Calculated properties

Compound	Symmetry	System	Functional	Remark	Bulk modulus [GPa]
CoCu₃Al₃	R3m	-	EAM (force field)	doubtful: it relaxed to a cell whose proportions differ from the given one's by over 8%	90
BaWPO₆	P312	-	r²SCAN	-	119
Yb₂O₂S	P-3m1	P = 3 GPa	HSE	-	153
Zr₃Pd₅	P4/mmm	-	r²SCAN	-	160
Cr3As	Pm-3n	-	MACE-MPA-0 (machine-learned potential)	-	222
RbNa₂Bi	Pmmn	-	r²SCAN	-	11
K₄ThSe₄	C2/m	-	HSE	-	19
Ti₄CdAg	Pmmn	-	MACE-MPA-0 (machine-learned potential)	-	101
ZrV₂S	Cmcm	-	r²SCAN	-	176
BeSiSb₂	Amm2	-	r²SCAN	-	60
CsNa₂AsSe₄	I-42m	-	r²SCAN	-	20
Zr₂BN	Cmcm	-	r²SCAN	-	210
Ir₃PtPd₃Al	C2/c	-	PET-OMat-S (machine-learned potential)	-	232
KZnCoH₆	P312	lattice parameters set to RbZnCoH₆ values	r²SCAN	-	32
MgMnCoPt	F-43m	-	GGA-PBEsol	-	159
CuCo₄	I4/m	-	PET-OMat-S (machine-learned potential)	-	179
Sc₂TeSe	P1	-	SevenNet-l3i5 (machine-learned potential)	-	74
TlNbO₄	P2/c	-	SevenNet-0 (machine-learned potential)	-	121
Mg₃SeTe₂	I-4m2	-	LDA	-	44
Ag2CdSiSSe3	Cm	-	MACE-MPA-0 (machine-learned potential)	-	46
Cu₃AgSn₅	I-4m2	-	PET-OMAD-S (machine-learned potential)	-	73
Al₃VO₇	R3m	-	PET-MAD-S 1.6 (machine-learned potential)	-	162
Ca₂CuRh₃	R-3m	-	PET-OMat-S (machine-learned potential)	-	107
AuCu₂Ag	P4/mmm	-	EAM (force field)	-	126